{"formula": "a-InGaZnO (In:Ga:Zn = 1:2:1)", "case": "O atom (bonded to 1 In and 2 Ga; 3.89 Å from the defect) at interstitial H (charge -1; as H on metal; nearest metals Zn at 1.8 Å, In at 1.9 Å, Zn at 2.8 Å, Ga at 3.0 Å and Zn at 3.2 Å)", "xc": "LAK on r2SCAN geometries", "remark": "such values missed their lab check; a learned potential made the glass; usually not the lowest form at this charge; includes a lasting rearrangement of the glass", "oxygen-17 quadrupolar coupling C_Q [MHz]": 5.05}
{"formula": "Si-doped rocksalt AlN with Si on 6.25% of cation sites and charge-compensating cation vacancies on 2.08%", "case": "relaxed lattice parameters and positions (zero stress), one Al44Si3N48 SQS, no configurational averaging", "xc": "r²SCAN", "remark": "not checked against measurements", "unit-cell dimension a [Å]": 4.029}
{"formula": "gaseous TaCl5(CO)", "case": "name: carbonylpentachlorotantalum", "xc": "binary-encounter-Bethe (BEB) theory on Hartree-Fock orbitals with an ωB97M-V threshold", "remark": "not checked against measurements; its ionization threshold is unsure; Hartree-Fock's electronic state may differ from DFT's", "peak total electron-impact ionisation cross-section [Å²]": 20.4, "energy of the electron-impact ionisation cross-section maximum [eV]": 76}
{"formula": "InGaZnO4 in the amorphous state", "case": "O atom (bonded to 3 In; 3.43 Å from the defect) at an O vacancy holding one H (charge -1; as H on metal; the missing O was bonded to 3 In and 1 Zn; nearest metals Zn at 1.6 Å, In at 2.0 Å, In at 2.3 Å, In at 2.5 Å and Ga at 3.6 Å)", "xc": "r²SCAN", "remark": "not checked against measurements; a learned potential made the glass; metals trap two of the electrons, and in HSE06 such forms are almost never as stable as charge +1; without the cell's charged background, about 0.2 eV higher per unit of positive charge; with the core hole its sign may differ", "O 1s binding energy shift in the initial-state approximation, relative to the O mean in the pristine film [eV]": -0.45, "O 1s BE shift (initial state only, same atom, defective minus pristine) [eV]": -0.03}
{"formula": "4H-silicon carbide", "sg": "#186", "case": "manganese on the silicon site (MnSi), Si(h) site, total magnetization 2 μ_B (q = +1) and 3 μ_B (q = 0)", "xc": "r²SCAN", "remark": "this method missed its lab check", "(+/0) defect level above the top of the valence band [eV]": 0.99, "(+/0) defect level below the bottom of the conduction band [eV]": 1.62}
{"formula": "7 atomic planes of N-terminated cubic (rock-salt) TaN(111) sandwiched between two fcc Ir(111) electrodes", "case": "lowest layer named first, shared in-plane supercell holding 4:3:4 surface cells, peak strain 0.7%, angle between close-packed rows across the lower interface 30°, across the upper 30°, metal on the two sides in twinned orientations", "xc": "LAK + Landauer transport", "remark": "the same calculation in r2SCAN missed its lab check on sharp joins of pure metals; an idealized interface; a lower structure may exist", "specific resistance [fΩ m²]": 3.70, "mean reflection coefficient for electrons [%]": 87.3, "areal Landauer conductance [×10¹⁵ S/m²]": 0.2360}
{"formula": "β-Si3N4", "sg": "P63/m", "case": "P on N's site, charge +1, spin 1/2, on the N site with 3 Si at a mean 1.73 Å, about C3h symmetry, nucleus: Si with 3 N at 1.70 to 1.71 Å and 1 P at 2.12 Å, 2.12 Å from the atom with the most spin, mean of 3 alike", "xc": "DD-PBE0 on HSE06 geometries", "remark": "this charge is never the stable one", "atomic spin population (Voronoi partitioning) [electrons]": 0.010}
{"formula": "gas-phase dissociative ionization e⁻ + Pd(allyl)H → Pd(allyl)⁺ + H + 2 e⁻", "xc": "ωB97M-V//ωB97X-D3(BJ)", "remark": "not checked against measurements", "thermochemical onset at 0 K [eV]": 9.00}
{"formula": "Sc2Os5B4", "sg": "#55", "case": "crystal structure from r2SCAN, cell edges c, a, b in order of increasing length", "xc": "r2SCAN with spin–orbit coupling + Boltzmann transport with a constant relaxation time", "remark": "the same calculation in r2SCAN missed its lab check on Hall coefficients for a constant mean free path; so anisotropic that a polycrystal's value can lie far from the mean", "ordinary Hall effect (OHE) coefficient in a weak a-axis magnetic field at 295 K (negative for electrons) [×10⁻¹⁰ m³/C]": 9.23, "low-field ordinary Hall constant at 295 K for a field applied along the b direction (positive if hole-like) [×10⁻¹⁰ m³/C]": -27.9, "295 K low-field ordinary Hall coefficient (B along c, electrons negative, holes positive) [×10⁻¹⁰ m³/C]": -9.71, "direction-averaged ordinary low-field Hall coefficient RH at 295 K (negative for electrons) [×10⁻¹⁰ m³/C]": -9.47}
{"formula": "CCHCHCHC adsorbed on Mo/Si-terminated tetragonal MoSi2(110)", "xc": "r2SCAN+rVV10//rev-vdW-DF2", "remark": "the same calculation in rev-vdW-DF2 missed its lab check", "formation energy relative to CH4(g) and H2(g) [eV]": 5.83}
{"formula": "AlCl2(OH2)⁻(g, loosely bound complex) → AlCl2⁻(g) + H2O(g)", "xc": "ωB97M-V//ωB97X-D3(BJ)", "remark": "not checked against measurements", "0 K dissociation energy [eV]": 0.44}
{"formula": "amorphous SiO2 with 4.1 OH per 100 Å² of surface", "case": "bis(tert-butylimido)bis(dimethylamido)molybdenum adsorbed on a full inhibitor layer of trimethoxy(propyl)silane (bound by Si(nPr)(OMe)3 + H* → SiC5H13O2* + CH4O; 2.8 per nm²), less one molecule per cell,, simulation cell cross-section 1.45 nm²", "xc": "optB88-vdW//r2SCAN+rVV10", "remark": "not checked against measurements; one patch of a glass that a learned potential made; the slab has a lower form", "non-dissociative adsorption energy (negative if bound) [eV]": -1.36}
{"formula": "one Pt atom on free-standing monolayer 1H-TaS2 with two S vacancies, one in each face and as close as they can be", "xc": "rev-vdW-DF2", "remark": "the same calculation in r2SCAN+rVV10 missed its lab check", "Eb at the lowest-energy site, relative to the free atom (positive = bound) [eV]": 7.15, "saddle-point energy for passing through, measured from the free-atom limit [eV]": -6.08, "energy of the Pt atom at its global minimum site, bulk Pt as reference [eV]": -1.25, "saddle-point energy for Pt permeation through the sheet, relative to bulk Pt [eV]": -0.18, "relative energy of the deepest site (zero: adatom on pristine sheet) [eV]": -3.11, "energy of the penetration transition state referenced to the adatom on the pristine sheet [eV]": -2.04}
{"formula": "0.25 ML O(fcc)/Ir(111)-(2×2)", "case": "C atom (bonded to 3 H and N; C-N 1.45 Å; one of 2 alike) of intact adsorbed Ta(NMe2)5, 0.98 nm⁻² coverage", "xc": "r2SCAN+rVV10", "remark": "at best metastable, as a reacted form is lower", "length of the shortest carbon–hydrogen bond [Å]": 1.09, "C-H bond length (max) [Å]": 1.10, "vertical distance above the highest heavy atom of the adsorbate-free surface [Å]": 2.3}
{"formula": "diamond cubic Si", "sg": "Fd-3m", "case": "Nb on Si's site, charge -1, 2 unpaired electrons, no free-carrier scattering, 1e20 defects/cm³", "xc": "r2SCAN + T-matrix and Boltzmann transport", "remark": "this method missed its lab check on dopants that give free carriers; leaves out scattering by the defect's spin or reorientation", "loss of lattice thermal conductivity (LTC) at 300 K [%]": 58, "thermal resistivity increment ΔW (300 K) [m K/kW]": 8.4}
{"formula": "the aqueous cleavage of the Si-O bond of Si(OSi(OH)3)2(OH)-OSi(OH)3 (a cluster model of SiO2) by F⁻", "case": "3 further explicit waters, etchant at 1 mol/L, associative path", "xc": "r2SCAN-D4/SMD//B3LYP-D4", "remark": "this method missed its lab check", "reactant-complex free energy at 25 °C, referenced to the free reactants [kJ/mol]": -19.4, "Gibbs free energy change at 25 °C from the separated reactants to transition state 1 (Si-F bond-forming step) [kJ/mol]": 23.3, "Gibbs free energy change for forming the intermediate adduct from the separated reactants at 25 °C [kJ/mol]": 16.0, "G(TS2) − G(separated reactants) for the Si–O bond-breaking step at 25 °C [kJ/mol]": 42.5, "free energy of the product complex with respect to the isolated reactants at 25 °C [kJ/mol]": 1.8}
{"formula": "AlN(0001) with 3/4 ML NH2 and 1/4 ML NH3 on the top-layer Al atoms", "case": "reaction Hacac → C5H7O2* + H* (Hacac = acetylacetone (enol)), simulation cell cross-section 1.00 nm²", "xc": "rev-vdW-DF2//r2SCAN+rVV10", "remark": "r2SCAN+rVV10 missed its lab check on barriers; from a constrained structure, not a true saddle; the polar slab has an unscreened field", "ΔE‡ (from the adsorbed state) [eV]": 0.61, "energy of the transition state with respect to the separated reactants [eV]": 0.08}
{"formula": "the reactant complex of the gas-phase abstraction TaF5 + SiCl3 → TaF4 + SiCl3F", "case": "doublet", "xc": "ωB97X-D3(BJ)", "entropy relative to the separated reactants at 298 K and 1 bar [J/(mol K)]": -150.0, "r_Ta–Cl (extra reactant–reactant bond) [Å]": 2.74, "Mayer bond index of the additional Ta–Cl bond joining the two reactants": 0.30, "Hirshfeld group charge Q of the atoms originating from the first reactant [e]": -0.20, "summed atomic spin populations Σρ_spin of the reactant 1 fragment": 0.03}
{"formula": "anatase TiO2/ZrO2 (001) superlattice", "case": "1 and 1 cation planes in turn, stress-free, space group C2, the ideal anatase cell's axes a ≤ b", "xc": "r2SCAN+rVV10", "remark": "this method missed its lab check; the cell is polar, so this may be a frozen ferroelectric's response", "soft phonon frequency for polarization along a [cm^-1]": 112, "soft-mode frequency along the b axis [cm^-1]": 112, "ω_soft (E ∥ c) [cm^-1]": 112, "relative weight of the soft mode in the phonon part of the permittivity (E ∥ a)": 0.49, "soft-mode share of the b-axis lattice permittivity": 0.49, "soft-mode fraction of the ionic dielectric constant along c": 0.43}
{"formula": "Al2O3 in the amorphous state", "case": "reaction Al-O + H2O → Al-OH + H-O of one molecule with one Al-O bond, single 1.72 Å bond picked for low TS energy, attacked Al 4-fold coordinated by O, leaving O 3-fold coordinated by Al with its other bonds at 127° and 148° to this one", "xc": "PBE0-D3(BJ) on r2SCAN+rVV10 geometries", "remark": "a learned potential made the glass", "calculated E_LUMO − E_HOMO at Γ for the starting cell without the molecule [eV]": 6.23, "calculated Γ-point band gap of the supercell in the pre-reaction complex [eV]": 6.36}
{"formula": "osmium–platinum neutral-atom pair in isolation", "case": "lowest-energy electronic solution found, vs. two non-interacting atoms", "xc": "scalar-relativistic ωB97M-V", "remark": "not checked against measurements; lacks spin-orbit coupling, which matters here", "two-body interaction energy at 1.1 Å separation [eV]": 189.1, "two-body interaction energy at 1.2 Å separation [eV]": 115.3, "two-body interaction energy at 1.3 Å separation [eV]": 69.82, "two-body interaction energy at 1.4 Å separation [eV]": 41.80, "two-body interaction energy at 1.5 Å separation [eV]": 24.56, "two-body interaction energy at 1.6 Å separation [eV]": 13.99}
{"formula": "180° domain wall parallel to (10-10) in CdSe (wurtzite, P6_3mc)", "case": "zigzag polarity-inversion boundary (IDB*), +3% strain along both axes perpendicular to the polar axis", "xc": "r2SCAN+rVV10", "remark": "this method missed its lab check", "expansion normal to the domain wall [pm]": 10}
{"formula": "dissociation of adsorbed CH2NH2 into adsorbed CHNH2 and H on the Al/Ir-terminated IrAl(110) surface", "xc": "optB88-vdW//rev-vdW-DF2", "remark": "not checked against measurements", "ΔE_rxn (species adsorbed separately) [eV]": -0.21}
{"formula": "cobalt–rubidium neutral-atom pair in isolation", "case": "collision: head-on, energy: CM frame, electronic state: lowest found", "xc": "scalar-relativistic CCSD(T)", "remark": "not checked against measurements", "apsis of the collision at 1000 eV [Å]": 0.582, "apsis of the collision at 3000 eV [Å]": 0.4039}
{"formula": "gas-phase SnClI2 fragmenting into SnI2 and atomic chlorine", "xc": "PBE0-D3(BJ)//ωB97X-D3(BJ)", "remark": "not checked against measurements", "D_0 [eV]": 2.17}
{"formula": "solution-phase reaction C4H6O6 + [TiO(OH)4]²⁻ → H2O + [Ti(C4H3O6)(OH)3(H2O)]²⁻ (solvent: water)", "case": "ligand, in any protonation state: L-tartrate", "xc": "PBE0-D3(BJ)/SMD//B3LYP-D4 with no outer waters", "remark": "not checked against measurements, and ωB97M-V/SMD's mean absolute error on binding constants is 8.1 log units", "logarithm of the equilibrium constant (log_10 K) at 25 °C": 24.9}
{"formula": "trinickel silicide (Ni3Si)", "sg": "#221", "case": "0.2 at% Si above stoichiometry", "xc": "RPBE + transition-state theory with r2SCAN vibrations", "remark": "the same calculation in r2SCAN missed its lab check on diffusion in compounds; uses lower magnetic states in which it wasn't relaxed", "-d ln D/d(1/kBT) at 300 °C, D being the net-transport (not tracer) diffusivity of Si [eV]": 1.90, "log10 D_Si (cm²/s) at 100 °C, net transport, not tracer": -29.2, "log10 D_Si (cm²/s) at 300 °C, net transport, not tracer": -20.2, "log10 D_Si (cm²/s) at 400 °C, net transport, not tracer": -17.7}
{"formula": "reaction [Ni(C6H5O2)(H2O)4]⁺(aq) ⇌ [Ni(C6H4O2)(H2O)4](aq) + H⁺(aq)", "case": "ligand, in any protonation state: catecholate", "xc": "ωB97M-V/SMD//B3LYP-D4 with no outer waters and a literature proton hydration energy", "remark": "this method missed its lab check; the method's mean absolute error on like measurements is 4.1 log units; a structure keeps a stray imaginary mode", "pKa value at 25 °C": 5.1, "standard reaction free energy ΔG° at 25 °C [kJ/mol]": 29.2}
{"formula": "(O2)_i in a-InZnO (In:Zn = 2:1)", "case": "at a site beside a void where it rests at charge 0 as a triplet O2 molecule, with O bonded to no metal, and O bonded to Zn at 2.27 Å, Zn at 2.45 Å", "xc": "r²SCAN", "remark": "a learned potential made the glass; not checked against measurements, and a related check on crystals missed; one site in one model; in a larger cell the conduction band may take its electrons", "(0/−) defect level below the bottom of the conduction band [eV]": 0.04, "(−/2−) defect level below the bottom of the conduction band [eV]": 0.07}
{"formula": "the C11b WSi2(110) / 4 atomic planes of hcp Ru(0001) / C11b WSi2(110) junction", "case": "listed from the bottom up, matched at 1:3:1 surface cells, strained by up to 2.5%, close-packed rows parallel", "xc": "r²SCAN", "remark": "an idealized interface; a lower structure may exist", "net Bader charge per unit area of the lower WSi2 [e/nm²]": 3.7, "areal Bader charge density of the Ru [e/nm²]": -7.5, "Bader net charge per unit area, upper WSi2 [e/nm²]": 3.7}
{"formula": "bare Ru(0001)", "case": "tetraisopropoxohafnium adsorbed on a full inhibitor layer of aniline (bound by aniline → C6H6N* + ½ H2; 1.9 per nm²), 1.57 nm² cell", "xc": "r2SCAN+rVV10", "nearest-neighbor distance from the molecule's O to surface Ru [Å]": 2.28, "shortest Hf–N distance between the molecule and an inhibitor (Hf in the molecule, N in the inhibitor) [Å]": 2.23, "vertical distance of the precursor's Hf above the undisturbed layer's highest heavy atom [Å]": 1.2, "net QTAIM (Bader) charge of the adsorbed species [e]": -0.05}
{"formula": "a-InGaZnO (In:Ga:Zn = 3:2:1)", "case": "O atom (bonded to 1 In and 2 Ga; 3.32 Å from the defect) at an O vacancy (charge 0; the missing O was bonded to 3 In and 1 Ga; nearest metals In at 1.4 Å, Ga at 2.1 Å, In at 2.3 Å, In at 2.6 Å and Zn at 3.3 Å)", "xc": "LAK on r2SCAN geometries", "remark": "such values missed their lab check; a learned potential made the glass; it may ionize in a larger cell", "oxygen-17 quadrupolar coupling C_Q [MHz]": 5.71}